First-principles data

compound, system, theory, remark, result
OH-terminated amorphous HfO2 (6.7 OH nm⁻²), "tris(cyclopentadienyl)lanthanum adsorbed on a full inhibitor layer of aniline (bound by aniline + OH* → C6H6N* + H2O; 4.2 per nm²), less one molecule per cell,, supercell area 1.19 nm², p_gas = 10 Pa", transition-state theory on rev-vdW-DF2//r²SCAN+rVV10, not checked against measurements; one patch of a glass that a learned potential made; with estimated vibrations, "log10 of the equilibrium fractional coverage by the intact molecule at 250 °C, ignoring reactions -7.1"
pristine TiN(100), "reaction Mo(cht)(CO)3 → Mo(cht)(CO)2* + CO* (and then CO leaves to the gas; Mo(cht)(CO)3 = tricarbonyl(cycloheptatriene)molybdenum) at a full inhibitor layer of ethanol (bound by EtOH → C2H5O* + ½ H2; 6.7 per nm²), less one molecule per cell,, in-plane cell area 1.78 nm²", optB88-vdW//r²SCAN+rVV10, not checked against measurements, "ΔE_rxn (separated reactants → adsorbed products) 0.49 eV; ΔE, separated reactants → separated products 1.21 eV"
"Ru (0001), bare", "H2 adsorbed on a full inhibitor layer of butyltrihydroxysilane (bound by Si(nBu)(OH)3 → SiC4H11O3* + ½ H2; 5.1 per nm²), in-plane cell area 1.57 nm²", r²SCAN+rVV10, -, "adsorption-induced change in cell dipole moment, positive with the positive end outward -0.02 e Å; adsorbate-induced work function shift 0.01 eV; zero-point energy correction to the adsorption energy 0.15 eV; ΔS_ads^harm at 250 °C, 1 bar -123 J/(mol K)"
"W (110), bare", "reaction C6H5S* + H2O → PhSH + OH* at a full inhibitor layer of benzenethiol (bound by PhSH → C6H5S* + ½ H2; 2.0 per nm²), in-plane cell area 1.48 nm²", optB88-vdW//r²SCAN+rVV10, r2SCAN+rVV10 missed its lab check on layers' densities and losses, "activation energy from the adsorbed state 0.92 eV; energy of the transition state with respect to the separated reactants 0.61 eV; ΔE_rxn (separated reactants → adsorbed products) 0.39 eV; ΔE, separated reactants → separated products 2.93 eV; reaction energy between isolated reactants and isolated products, surface annealed 2.73 eV; desorption energy E_des of the gas-phase product 2.54 eV"
"disordered RuO2 layer on Ru(0001), with 3.8 OH per nm² (a model of ruthenium's native oxide)", "reaction O-H* + hexyne → O-(hexyne·H)* (hexyne = 3-hexyne), 1.57 nm² cell", optB88-vdW//r²SCAN+rVV10, r2SCAN+rVV10 missed its lab check on barriers; a structure isn't fully relaxed; its electronic state is in doubt; one patch of a glass that a learned potential made; other bonds change too; the path was followed in a higher electronic state, activation energy from the adsorbed state 1.60 eV; energy of the transition state with respect to the separated reactants 0.37 eV; highest barrier measured from an on-path minimum 1.64 eV
amorphous SiO2 with 4.1 OH per nm², "MoO2Cl2 adsorbed on a full inhibitor layer of (dimethylamino)dimethyl(octyl)silane (bound by SiMe2(nOct)(NMe2) + H* → SiC10H23* + C2H7N; 2.8 per nm²), less one molecule per cell,, 1.45 nm² cell, gas at 10 Pa", transition-state theory on rev-vdW-DF2//r²SCAN+rVV10, not checked against measurements; one patch of a glass that a learned potential made; the reference layer relaxed to a lower form; the slab has a lower form; with estimated vibrations, "log10 of the equilibrium fractional coverage by the intact molecule at 400 °C, ignoring reactions -10.5"
"Mo (110), bare", "AlCl3 adsorbed on a full inhibitor layer of aniline (bound by aniline → C6H6N* + ½ H2; 2.6 per nm²), supercell area 1.54 nm², p_gas = 10 Pa", transition-state theory on r²SCAN+rVV10, not checked against measurements; with estimated vibrations, "log10 of the equilibrium fractional coverage by the intact molecule at 250 °C, ignoring reactions 0.0"
"Cu (100), bare", "reaction Ru(EtCp)2 → C14H17Ru* + H* (by C-H scission; Ru(EtCp)2 = bis(ethylcyclopentadienyl)ruthenium) at a full inhibitor layer of butanethiol (bound by BuSH → C4H9S* + ½ H2; 5.9 per nm²), less one molecule per cell,, supercell area 1.01 nm², p_gas = 10 Pa", transition-state theory on r²SCAN+rVV10, not checked against measurements; a higher saddle may lie on the way; the reference layer relaxed to a lower form; with estimated vibrations, log10 of the probability of reaction per gas-surface collision at 250 °C -22.3